First-principles data

Q: What does r2SCAN give for CoLiC₄O₄ in P4̄3m?
A: The calculated band gap is 4.43 eV.

Experimentally, NbC0.5 (alloy, orthorhombic) has a band gap of 0 eV (a metal, no gap).
Task: estimate the r2SCAN result for Nb₂C in R3̄m.
Answer: calculated band gap 0.00 eV

Q: What does r2SCAN give for Be₂V₃Si in Cmcm?
A: The calculated band gap is 0.00 eV.

Task: estimate the HSE06 result for Ag₃SbO₄ in P2/c.
Answer: calculated band gap 0.88 eV

Task: estimate the HSE06+D3 result for Y2Cd2(OH)6Cl3F in P21/m.
Answer: calculated band gap 4.19 eV

Q: What does r2SCAN give for Ti₂HfO₆ in Pm (nonmagnetic calculation)?
A: The calculated band gap is 3.54 eV.

In experiments on PdS (P42/m), the band gap is 1.6 eV.
Task: estimate the HSE06 result for vysotskite (PdS) in P42/m.
Answer: calculated band gap 0.88 eV

Task: estimate the HSE06 result for Ba2BiAlO6 in P63mc.
Answer: calculated band gap 1.91 eV